First-principles data

a pair of neutral B and Ag atoms in vacuum (lowest state found, referenced to the free atoms) was studied in scalar-relativistic MP2 (remark: not checked against measurements), where its interatomic potential at 0.9 Å equals 57.03 eV, its interatomic potential at 1 Å equals 33.73 eV, its interatomic potential at 1.1 Å equals 19.99 eV, its interatomic potential at 1.2 Å equals 11.56 eV, its interatomic potential at 1.3 Å equals 6.217 eV and its interatomic potential at 1.4 Å equals 2.776 eV. Within scalar-relativistic CCSD(T), a pair of neutral Al and W atoms in vacuum (lowest state found, referenced to the free atoms) (remark: not checked against measurements; lacks spin-orbit coupling, which matters here) is found to have an interatomic potential at 1.5 Å of 13.59 eV, an interatomic potential at 1.6 Å of 8.868 eV, an interatomic potential at 1.8 Å of 3.170 eV, an interatomic potential at 2 Å of 0.344 eV, an interatomic potential at 2.2 Å of -1.328 eV and an interatomic potential at 2.4 Å of -2.085 eV. a pair of neutral H and Ba atoms in vacuum (lowest state found, referenced to the free atoms) was studied in scalar-relativistic MP2 (remark: not checked against measurements), where its interatomic potential at 0.9 Å equals 24.63 eV, its interatomic potential at 1 Å equals 16.15 eV, its interatomic potential at 1.1 Å equals 10.62 eV, its interatomic potential at 1.2 Å equals 6.887 eV, its interatomic potential at 1.3 Å equals 4.295 eV and its interatomic potential at 1.4 Å equals 2.447 eV. Within scalar-relativistic LDA, a pair of neutral Nb and Tc atoms in vacuum (lowest state found, referenced to the free atoms) (remark: not checked against measurements) is found to have an interatomic potential at 0.3 Å of 10495.8 eV, an interatomic potential at 0.35 Å of 7131.2 eV, an interatomic potential at 0.4 Å of 5059.2 eV, an interatomic potential at 0.45 Å of 3544.4 eV, an interatomic potential at 0.5 Å of 2548.9 eV and an interatomic potential at 0.6 Å of 1430.5 eV. Within scalar-relativistic Hartree-Fock, a pair of neutral Mg and Kr atoms in vacuum (lowest state found, referenced to the free atoms) (remark: not checked against measurements) is found to have an interatomic potential at 1.1 Å of 64.00 eV, an interatomic potential at 1.2 Å of 46.08 eV, an interatomic potential at 1.3 Å of 33.06 eV, an interatomic potential at 1.4 Å of 23.60 eV, an interatomic potential at 1.5 Å of 16.83 eV and an interatomic potential at 1.6 Å of 12.06 eV. a pair of neutral Ar and Tc atoms in vacuum (lowest state found, referenced to the free atoms) was studied in scalar-relativistic PBE0 (remark: not checked against measurements), where its interatomic potential at 1.2 Å equals 51.37 eV, its interatomic potential at 1.3 Å equals 34.40 eV, its interatomic potential at 1.4 Å equals 23.19 eV, its interatomic potential at 1.5 Å equals 15.68 eV, its interatomic potential at 1.6 Å equals 10.64 eV and its interatomic potential at 1.8 Å equals 5.022 eV. an isolated pair of neutral Sn and Pb atoms (lowest electronic state found, relative to the separate atoms) was studied in scalar-relativistic MP2 (remark: not checked against measurements), where its interatomic potential at 0.9 Å equals 563.3 eV, its interatomic potential at 1 Å equals 357.4 eV and its interatomic potential at 1.1 Å equals 227.3 eV. a pair of neutral Kr and Sn atoms in vacuum (lowest state found, referenced to the free atoms) was studied in scalar-relativistic LDA (remark: not checked against measurements), where its interatomic potential at 2.2 Å equals 1.839 eV, its interatomic potential at 2.4 Å equals 0.599 eV, its interatomic potential at 2.6 Å equals 0.043 eV, its interatomic potential at 2.8 Å equals -0.176 eV, its interatomic potential at 3 Å equals -0.235 eV and its interatomic potential at 3.25 Å equals -0.215 eV. an isolated pair of neutral Xe and Lu atoms (lowest electronic state found, relative to the separate atoms) was studied in scalar-relativistic CCSD(T) (remark: not checked against measurements), where its interatomic potential at 1.3 Å equals 96.12 eV, its interatomic potential at 1.4 Å equals 67.52 eV, its interatomic potential at 1.5 Å equals 47.92 eV, its interatomic potential at 1.6 Å equals 33.95 eV, its interatomic potential at 1.8 Å equals 17.39 eV and its interatomic potential at 2 Å equals 9.056 eV. a pair of neutral F and Pt atoms in vacuum (lowest state found, referenced to the free atoms) was studied in scalar-relativistic CCSD(T) (remark: not checked against measurements), where its interatomic potential at 0.6 Å equals 566.9 eV and its interatomic potential at 0.7 Å equals 318.6 eV. Within scalar-relativistic PBE0, a pair of neutral Cs and Hf atoms in vacuum (lowest state found, referenced to the free atoms) (remark: not checked against measurements) is found to have an interatomic potential at 0.4 Å of 8446.2 eV, an interatomic potential at 0.45 Å of 5823.8 eV, an interatomic potential at 0.5 Å of 4151.6 eV, an interatomic potential at 0.6 Å of 2267.8 eV, an interatomic potential at 0.7 Å of 1297.1 eV and an interatomic potential at 0.8 Å of 770.5 eV. a pair of neutral Br and Re atoms in vacuum (lowest state found, referenced to the free atoms) was studied in scalar-relativistic LDA (remark: not checked against measurements; lacks spin-orbit coupling, which matters here), where its interatomic potential at 1.1 Å equals 130.0 eV, its interatomic potential at 1.2 Å equals 81.46 eV, its interatomic potential at 1.3 Å equals 50.89 eV, its interatomic potential at 1.4 Å equals 31.38 eV, its interatomic potential at 1.5 Å equals 18.83 eV and its interatomic potential at 1.6 Å equals 10.53 eV. Within scalar-relativistic Hartree-Fock, a pair of neutral Y and W atoms in vacuum (lowest state found, referenced to the free atoms) (remark: not checked against measurements) is found to have an interatomic potential at 0.35 Å of 9745.9 eV, an interatomic potential at 0.4 Å of 6695.8 eV, an interatomic potential at 0.45 Å of 4713.0 eV, an interatomic potential at 0.5 Å of 3338.7 eV, an interatomic potential at 0.6 Å of 1751.6 eV and an interatomic potential at 0.7 Å of 999.3 eV. Within scalar-relativistic LDA, a pair of neutral W and Hg atoms in vacuum (lowest state found, referenced to the free atoms) (remark: not checked against measurements; lacks spin-orbit coupling, which matters here) is found to have an interatomic potential at 1.2 Å of 130.1 eV, an interatomic potential at 1.3 Å of 84.45 eV, an interatomic potential at 1.4 Å of 55.47 eV, an interatomic potential at 1.5 Å of 36.50 eV, an interatomic potential at 1.6 Å of 23.87 eV and an interatomic potential at 1.8 Å of 9.920 eV. a pair of neutral Tc and Ag atoms in vacuum (lowest state found, referenced to the free atoms) was studied in scalar-relativistic MP2 (remark: not checked against measurements), where its interatomic potential at 1 Å equals 205.4 eV, its interatomic potential at 1.1 Å equals 129.3 eV, its interatomic potential at 1.2 Å equals 82.72 eV, its interatomic potential at 1.3 Å equals 53.47 eV, its interatomic potential at 1.5 Å equals 22.55 eV and its interatomic potential at 1.8 Å equals 5.973 eV. Within scalar-relativistic CCSD(T), a pair of neutral Tc and Hg atoms in vacuum (lowest state found, referenced to the free atoms) (remark: not checked against measurements) is found to have an interatomic potential at 0.4 Å of 7830.2 eV, an interatomic potential at 1 Å of 276.2 eV, an interatomic potential at 1.1 Å of 176.4 eV, an interatomic potential at 1.2 Å of 115.4 eV, an interatomic potential at 1.3 Å of 77.04 eV and an interatomic potential at 1.4 Å of 52.25 eV. Within scalar-relativistic PBE0, an isolated pair of neutral Be and Ta atoms (lowest electronic state found, relative to the separate atoms) (remark: not checked against measurements) is found to have an interatomic potential at 0.45 Å of 641.4 eV, an interatomic potential at 0.5 Å of 467.8 eV and an interatomic potential at 0.6 Å of 264.0 eV. Within scalar-relativistic Hartree-Fock, a pair of neutral Se and Os atoms in vacuum (lowest state found, referenced to the free atoms) (remark: not checked against measurements) is found to have an interatomic potential at 0.8 Å of 531.0 eV, an interatomic potential at 0.9 Å of 328.5 eV and an interatomic potential at 1 Å of 207.2 eV. Within scalar-relativistic r²SCAN, a pair of neutral Li and V atoms in vacuum (lowest state found, referenced to the free atoms) (remark: not checked against measurements) is found to have an interatomic potential at 0.3 Å of 695.3 eV, an interatomic potential at 0.35 Å of 476.4 eV, an interatomic potential at 0.4 Å of 337.0 eV and an interatomic potential at 0.45 Å of 246.0 eV. a pair of neutral F and Cd atoms in vacuum (lowest state found, referenced to the free atoms) was studied in scalar-relativistic Hartree-Fock (remark: not checked against measurements), where its interatomic potential at 1.8 Å equals -1.177 eV. a pair of neutral Re and Bi atoms in vacuum (lowest state found, referenced to the free atoms) was studied in scalar-relativistic Hartree-Fock (remark: not checked against measurements; lacks spin-orbit coupling, which matters here), where its interatomic potential at 1.2 Å equals 162.4 eV, its interatomic potential at 1.3 Å equals 109.7 eV, its interatomic potential at 1.4 Å equals 75.26 eV, its interatomic potential at 1.5 Å equals 51.78 eV, its interatomic potential at 1.6 Å equals 35.16 eV and its interatomic potential at 1.8 Å equals 16.29 eV. a pair of neutral P and Ir atoms in vacuum (lowest state found, referenced to the free atoms) was studied in scalar-relativistic MP2 (remark: not checked against measurements; lacks spin-orbit coupling, which matters here), where its interatomic potential at 1.5 Å equals 4.332 eV, its interatomic potential at 1.6 Å equals -0.452 eV, its interatomic potential at 1.8 Å equals -4.859 eV and its interatomic potential at 2 Å equals -5.732 eV. an isolated pair of neutral Cl and Ca atoms (lowest electronic state found, relative to the separate atoms) was studied in scalar-relativistic Hartree-Fock (remark: not checked against measurements), where its interatomic potential at 1 Å equals 89.60 eV, its interatomic potential at 1.1 Å equals 61.29 eV, its interatomic potential at 1.2 Å equals 43.26 eV, its interatomic potential at 1.3 Å equals 30.83 eV, its interatomic potential at 1.4 Å equals 21.69 eV and its interatomic potential at 1.5 Å equals 14.39 eV. a pair of neutral O and Nb atoms in vacuum (lowest state found, referenced to the free atoms) was studied in scalar-relativistic CCSD(T) (remark: not checked against measurements), where its interatomic potential at 1.3 Å equals -0.532 eV and its interatomic potential at 1.4 Å equals -4.405 eV. a pair of neutral Se and Sn atoms in vacuum (lowest state found, referenced to the free atoms) was studied in scalar-relativistic r²SCAN (remark: not checked against measurements), where its interatomic potential at 0.7 Å equals 834.6 eV, its interatomic potential at 0.8 Å equals 510.0 eV, its interatomic potential at 0.9 Å equals 310.8 eV, its interatomic potential at 1 Å equals 192.2 eV, its interatomic potential at 1.1 Å equals 121.5 eV and its interatomic potential at 1.2 Å equals 78.11 eV. Within scalar-relativistic LDA, an isolated pair of neutral Ca and Pt atoms (lowest electronic state found, relative to the separate atoms) (remark: not checked against measurements) is found to have an interatomic potential at 0.7 Å of 666.9 eV, an interatomic potential at 0.8 Å of 388.0 eV and an interatomic potential at 0.9 Å of 231.0 eV. a pair of neutral O and W atoms in vacuum (lowest state found, referenced to the free atoms) was studied in scalar-relativistic MP2 (remark: not checked against measurements; lacks spin-orbit coupling, which matters here), where its interatomic potential at 0.8 Å equals 142.9 eV, its interatomic potential at 0.9 Å equals 79.20 eV, its interatomic potential at 1 Å equals 42.93 eV, its interatomic potential at 1.1 Å equals 21.09 eV, its interatomic potential at 1.2 Å equals 7.885 eV and its interatomic potential at 1.3 Å equals 0.004 eV. Within scalar-relativistic MP2, a pair of neutral Co and Re atoms in vacuum (lowest state found, referenced to the free atoms) (remark: not checked against measurements; lacks spin-orbit coupling, which matters here; far from CCSD(T), as second order isn't enough) is found to have an interatomic potential at 1.3 Å of 23.73 eV, an interatomic potential at 1.4 Å of 11.80 eV, an interatomic potential at 1.5 Å of 4.647 eV and an interatomic potential at 1.8 Å of -0.652 eV. Within scalar-relativistic LDA, an isolated pair of neutral Cl and Mn atoms (lowest electronic state found, relative to the separate atoms) (remark: not checked against measurements) is found to have an interatomic potential at 0.5 Å of 842.2 eV, an interatomic potential at 0.6 Å of 490.8 eV, an interatomic potential at 0.7 Å of 286.8 eV, an interatomic potential at 0.8 Å of 163.2 eV, an interatomic potential at 0.9 Å of 96.60 eV and an interatomic potential at 1 Å of 60.95 eV. an isolated pair of neutral H and Ru atoms (lowest electronic state found, relative to the separate atoms) was studied in scalar-relativistic Hartree-Fock (remark: not checked against measurements), where its interatomic potential at 0.05 Å equals 8341.3 eV, its interatomic potential at 0.07 Å equals 5217.8 eV, its interatomic potential at 0.1 Å equals 3048.5 eV, its interatomic potential at 0.125 Å equals 2111.3 eV, its interatomic potential at 0.15 Å equals 1531.8 eV and its interatomic potential at 0.2 Å equals 896.8 eV. Within scalar-relativistic r²SCAN, a pair of neutral C and Nb atoms in vacuum (lowest state found, referenced to the free atoms) (remark: not checked against measurements) is found to have an interatomic potential at 0.125 Å of 11345.6 eV, an interatomic potential at 0.15 Å of 8191.0 eV, an interatomic potential at 0.2 Å of 4793.8 eV, an interatomic potential at 0.25 Å of 3102.2 eV, an interatomic potential at 0.3 Å of 2065.5 eV and an interatomic potential at 0.35 Å of 1410.5 eV. a pair of neutral O and Tc atoms in vacuum (lowest state found, referenced to the free atoms) was studied in scalar-relativistic r²SCAN (remark: not checked against measurements; r2SCAN's free Tc atom has a configuration that isn't the lowest in CCSD(T)), where its interatomic potential at 1.4 Å equals -2.456 eV and its interatomic potential at 1.5 Å equals -4.279 eV.